Calculated properties

Formula & Case & Theory & Remark & Result \\
\hline
the reaction MoH2(Cp)* → MoH(Cp)* + H* on Mo(110) & - & harmonic transition-state theory on r2SCAN+rVV10//rev-vdW-DF2 & the same calculation in rev-vdW-DF2 missed its lab check on barriers & decadic logarithm of the forward rate coefficient in s⁻¹ at 200 °C 9.7; decadic logarithm of the forward rate coefficient in s⁻¹ at 300 °C 10.3; decadic logarithm of the forward rate coefficient in s⁻¹ at 400 °C 10.8; log10 of the reverse reaction rate per site in s⁻¹ at unit coverages and 300 °C 8.6 \\
loss of one I atom from adsorbed Al(C₂H₅)₃I to the surface, forming Al(C₂H₅)₃* and I*, on Al-terminated Al₃Ti(110) & - & harmonic transition-state theory on RPBE//rev-vdW-DF2 & only an estimate, as no saddle converged; a reactant or product has no intact minimum & decadic logarithm of the forward rate coefficient in s⁻¹ at 200 °C 10.4; decadic logarithm of the forward rate coefficient in s⁻¹ at 300 °C 10.9; decadic logarithm of the forward rate coefficient in s⁻¹ at 400 °C 11.3 \\
the reaction CH3NCCH2* → CH2CNCH2* + H* on Al-terminated RuAl(100) & - & harmonic transition-state theory on rev-vdW-DF2 & this method missed its lab check on barriers; the barrier may be too low, as DFT didn't follow the whole path & decadic logarithm of the forward rate coefficient in s⁻¹ at 200 °C 3.1; decadic logarithm of the forward rate coefficient in s⁻¹ at 300 °C 4.9; decadic logarithm of the forward rate coefficient in s⁻¹ at 400 °C 6.1; log10 of the reverse reaction rate per site in s⁻¹ at unit coverages and 300 °C 6.4; log10 of the reactive sticking coefficient at 300 °C 0.0 \\
elementary step CH₃N(C)CH₂CH₂NCH* → CH₃N(C)CH₂CH₂N* + CH* on NiAl(110) with mixed Al/Ni termination & - & harmonic transition-state theory on rev-vdW-DF2 & this method missed its lab check on barriers & decadic logarithm of the forward rate coefficient in s⁻¹ at 200 °C 3.1; decadic logarithm of the forward rate coefficient in s⁻¹ at 300 °C 4.9; decadic logarithm of the forward rate coefficient in s⁻¹ at 400 °C 6.1; log10 of the reverse reaction rate per site in s⁻¹ at unit coverages and 300 °C 2.2 \\
elementary step Hf(HBr)(NH₂)Br* → Hf(NH₂)Br* + HBr* on HfN(100) with mixed Hf/N termination & - & harmonic transition-state theory on RPBE//rev-vdW-DF2 & the program warned about an electronic state; freeing the products takes more than this barrier; only an estimate, as no saddle converged; a reactant or product has no intact minimum & decadic logarithm of the forward rate coefficient in s⁻¹ at 200 °C 12.2; decadic logarithm of the forward rate coefficient in s⁻¹ at 300 °C 12.3; decadic logarithm of the forward rate coefficient in s⁻¹ at 400 °C 12.4 \\
*SiHCl₃ → *SiCl₃ + *H on the Co/Si-terminated CoSi(100) facet & - & harmonic transition-state theory on r2SCAN+rVV10//rev-vdW-DF2 & the same calculation in rev-vdW-DF2 missed its lab check on barriers; a pose with a barely broken bond is lower; it probably has a faster way to split; an earlier saddle may be higher; the slab's lower magnetic state isn't used; further bonds break past the saddle & decadic logarithm of the forward rate coefficient in s⁻¹ at 200 °C 13.0; decadic logarithm of the forward rate coefficient in s⁻¹ at 300 °C 13.1; decadic logarithm of the forward rate coefficient in s⁻¹ at 400 °C 13.1 \\
the reaction Ir(acac)(CO)2* → Ir(acac)(CO)* + CO* on Ir(111) precovered with 1.2 acac per nm² & 1.61 nm² cell, acac: acetylacetonate & harmonic transition-state theory on rev-vdW-DF2 & this method missed its lab check on clean surfaces' barriers; may be too fast, as any rise to the separated fragments isn't counted & decadic logarithm of the forward rate coefficient in s⁻¹ at 200 °C 8.2; decadic logarithm of the forward rate coefficient in s⁻¹ at 300 °C 9.2; decadic logarithm of the forward rate coefficient in s⁻¹ at 400 °C 9.9; log10 γ (reaction probability per gas-phase collision with the surface, no blocking by the layer, 300 °C) 0.0 \\
carbon-depositing step CH₃CC* → CH₃C* + C* on the (101̄1) face of ruthenium & - & harmonic transition-state theory on RPBE//rev-vdW-DF2 & - & decadic logarithm of the forward rate coefficient in s⁻¹ at 200 °C 6.7; decadic logarithm of the forward rate coefficient in s⁻¹ at 300 °C 7.8; decadic logarithm of the forward rate coefficient in s⁻¹ at 400 °C 8.7; log10 of the reverse reaction rate per site in s⁻¹ at unit coverages and 300 °C 1.0 \\
SiH₃SiH₂SiH₂* → SiH₃SiH₂* + SiH₂* on Si-terminated tetragonal MoSi₂(112) & - & harmonic transition-state theory on optB88-vdW//rev-vdW-DF2 & the same calculation in rev-vdW-DF2 missed its lab check on barriers & decadic logarithm of the forward rate coefficient in s⁻¹ at 200 °C 5.6; decadic logarithm of the forward rate coefficient in s⁻¹ at 300 °C 6.8; decadic logarithm of the forward rate coefficient in s⁻¹ at 400 °C 7.7; log10 of the reverse reaction rate per site in s⁻¹ at unit coverages and 300 °C 3.1 \\
loss of one H atom from adsorbed CH₃N(CH)CH₂CN(CH₃)CH₃ to the Co(0001) surface, leaving CH₃N(CH)CH₂CN(CH₂)CH₃* and H* & - & harmonic transition-state theory on rev-vdW-DF2 & this method missed its lab check on barriers & decadic logarithm of the forward rate coefficient in s⁻¹ at 200 °C 5.4; decadic logarithm of the forward rate coefficient in s⁻¹ at 300 °C 6.7; decadic logarithm of the forward rate coefficient in s⁻¹ at 400 °C 7.7; log10 of the reverse reaction rate per site in s⁻¹ at unit coverages and 300 °C 5.2 \\
loss of one H atom from adsorbed SiH₃CH₃ to the surface, forming SiH₂CH₃* and H*, on Si-terminated NiSi₂(111) & - & harmonic transition-state theory on RPBE//rev-vdW-DF2 & the reactant is unbound in this method, so this means little & decadic logarithm of the forward rate coefficient in s⁻¹ at 200 °C 3.2; decadic logarithm of the forward rate coefficient in s⁻¹ at 300 °C 4.7; decadic logarithm of the forward rate coefficient in s⁻¹ at 400 °C 5.8 \\
surface reaction CHCC(ad) → CH(ad) + C2(ad) on Si-terminated TiSi₂(021) (C49 phase, axis order a < c < b) & - & harmonic transition-state theory on rev-vdW-DF2 & this method missed its lab check on barriers & decadic logarithm of the forward rate coefficient in s⁻¹ at 200 °C -2.3; decadic logarithm of the forward rate coefficient in s⁻¹ at 300 °C 0.4; decadic logarithm of the forward rate coefficient in s⁻¹ at 400 °C 2.2; log10 of the reverse reaction rate per site in s⁻¹ at unit coverages and 300 °C 1.4 \\
*SiH₃F → *SiH₂F + *H on the Si/Ti-terminated Ti₅Si₃(0001) facet & - & harmonic transition-state theory on RPBE//rev-vdW-DF2 & the program warned about an electronic state; the saddle has no imaginary mode on a rigid slab; its magnetic state may differ from rev-vdW-DF2's; the barrier may be too low, as DFT didn't follow the whole path; it probably has a faster way to split; the saddle is mainly another motion than the bond's breaking & decadic logarithm of the forward rate coefficient in s⁻¹ at 200 °C 6.7; decadic logarithm of the forward rate coefficient in s⁻¹ at 300 °C 7.8; decadic logarithm of the forward rate coefficient in s⁻¹ at 400 °C 8.6 \\
the reaction SiH3N(CH3)2* → SiH2N(CH3)2* + H* on Si-terminated CoSi2(111) & - & harmonic transition-state theory on RPBE//rev-vdW-DF2 & the saddle is mainly another motion than the bond's breaking & decadic logarithm of the forward rate coefficient in s⁻¹ at 200 °C 7.7; decadic logarithm of the forward rate coefficient in s⁻¹ at 300 °C 8.5; decadic logarithm of the forward rate coefficient in s⁻¹ at 400 °C 9.2; log10 of the reverse reaction rate per site in s⁻¹ at unit coverages and 300 °C -0.9; log10 of the reactive sticking coefficient at 300 °C -10.9 \\
loss of one H atom from adsorbed SiH₂Cl₂ to the Rh(211) surface, leaving SiHCl₂* and H* & - & harmonic transition-state theory on RPBE//rev-vdW-DF2 & it probably has a faster way to split; the saddle is mainly another motion than the bond's breaking; further bonds break past the saddle; the reactant is unbound in this method, so this means little & decadic logarithm of the forward rate coefficient in s⁻¹ at 200 °C 10.4; decadic logarithm of the forward rate coefficient in s⁻¹ at 300 °C 10.8; decadic logarithm of the forward rate coefficient in s⁻¹ at 400 °C 11.1 \\
the reaction Ti(C6H6)2* → Ti(C6H6)* + C6H6* on Al-terminated γ-TiAl(110) & - & harmonic transition-state theory on rev-vdW-DF2 & this method missed its lab check on barriers; the saddle is mainly another motion than the bond's breaking & decadic logarithm of the forward rate coefficient in s⁻¹ at 200 °C 0.8; decadic logarithm of the forward rate coefficient in s⁻¹ at 300 °C 2.9; decadic logarithm of the forward rate coefficient in s⁻¹ at 400 °C 4.3; log10 of the reverse reaction rate per site in s⁻¹ at unit coverages and 300 °C -10.7; log10 of the reactive sticking coefficient at 300 °C -7.9 \\
loss of one Cl atom from adsorbed AlBrCl to the surface, forming AlBr* and Cl*, on Al-terminated Al₃Ta(110) & - & harmonic transition-state theory on rev-vdW-DF2 & this method missed its lab check on barriers & decadic logarithm of the forward rate coefficient in s⁻¹ at 200 °C 7.1; decadic logarithm of the forward rate coefficient in s⁻¹ at 300 °C 8.0; decadic logarithm of the forward rate coefficient in s⁻¹ at 400 °C 8.7 \\
reaction Mo(N(CH3)2)2(NH3)* → Mo(N(CH3)2)2(NH2)* + H* on Mo/N-terminated β-Mo2N(001) & - & harmonic transition-state theory on optB88-vdW//rev-vdW-DF2 & the same calculation in rev-vdW-DF2 missed its lab check on barriers; the barrier may be too low, as DFT didn't follow the whole path & decadic logarithm of the forward rate coefficient in s⁻¹ at 200 °C 4.9; decadic logarithm of the forward rate coefficient in s⁻¹ at 300 °C 6.2; decadic logarithm of the forward rate coefficient in s⁻¹ at 400 °C 7.1; log10 of the reverse reaction rate per site in s⁻¹ at unit coverages and 300 °C 2.4 \\
reaction Ti(CH3CH(CH3)O)3(NH2)* → Ti(CH3CH(CH3)O)2(NH2)* + CH3CH(CH3)O* on N/Ti-terminated TiN(100) & - & harmonic transition-state theory on optB88-vdW//rev-vdW-DF2 & the same calculation in rev-vdW-DF2 missed its lab check on barriers & decadic logarithm of the forward rate coefficient in s⁻¹ at 200 °C -4.4; decadic logarithm of the forward rate coefficient in s⁻¹ at 300 °C -1.3; decadic logarithm of the forward rate coefficient in s⁻¹ at 400 °C 0.9; log10 of the reverse reaction rate per site in s⁻¹ at unit coverages and 300 °C 9.2 \\
the reaction C2H5* + O* → C2H4* + OH* on Cu(111) & - & harmonic transition-state theory on rev-vdW-DF2 & this method missed its lab check on barriers & base-10 logarithm of the per-site forward rate constant in s⁻¹ at 200 °C and unit coverages 7.7; base-10 logarithm of the per-site forward rate constant in s⁻¹ at 300 °C and unit coverages 8.6; base-10 logarithm of the per-site forward rate constant in s⁻¹ at 400 °C and unit coverages 9.3; log10 of the reverse reaction rate per site in s⁻¹ at unit coverages and 300 °C 4.1 \\
the reaction AlH2(Cp)* → AlH2* + (Cp)* on Al-terminated θ-CuAl2(001) & - & harmonic transition-state theory on optB88-vdW//rev-vdW-DF2 & the same calculation in rev-vdW-DF2 missed its lab check on barriers & decadic logarithm of the forward rate coefficient in s⁻¹ at 200 °C 10.2; decadic logarithm of the forward rate coefficient in s⁻¹ at 300 °C 10.3; decadic logarithm of the forward rate coefficient in s⁻¹ at 400 °C 10.4; log10 of the reverse reaction rate per site in s⁻¹ at unit coverages and 300 °C 9.0; log10 of the reactive sticking coefficient at 300 °C 0.0 \\
the reaction CH3CCHCCH* → CH2CCHCCH* + H* on Al/Co-terminated CoAl(110) & - & harmonic transition-state theory on optB88-vdW//rev-vdW-DF2 & the same calculation in rev-vdW-DF2 missed its lab check on barriers & decadic logarithm of the forward rate coefficient in s⁻¹ at 200 °C 4.5; decadic logarithm of the forward rate coefficient in s⁻¹ at 300 °C 5.8; decadic logarithm of the forward rate coefficient in s⁻¹ at 400 °C 6.8; log10 of the reverse reaction rate per site in s⁻¹ at unit coverages and 300 °C 3.1 \\
the reaction Rh(Me-amd)(CO)* → Rh(CO)* + Me-amd* on Al/Rh-terminated RhAl(110) & Me-amd: N,N'-dimethylacetamidinate & harmonic transition-state theory on rev-vdW-DF2 & this method missed its lab check on barriers & decadic logarithm of the forward rate coefficient in s⁻¹ at 200 °C 10.3; decadic logarithm of the forward rate coefficient in s⁻¹ at 300 °C 10.8; decadic logarithm of the forward rate coefficient in s⁻¹ at 400 °C 11.2; log10 of the reverse reaction rate per site in s⁻¹ at unit coverages and 300 °C 12.8 \\
SiO* ⟶ O* + Si* dissociation on the Si-terminated (101̄2) facet of TaSi₂ & - & harmonic transition-state theory on RPBE//rev-vdW-DF2 & - & decadic logarithm of the forward rate coefficient in s⁻¹ at 200 °C 8.4; decadic logarithm of the forward rate coefficient in s⁻¹ at 300 °C 9.2; decadic logarithm of the forward rate coefficient in s⁻¹ at 400 °C 9.7; log10 of the reactive sticking coefficient at 300 °C 0.0 \\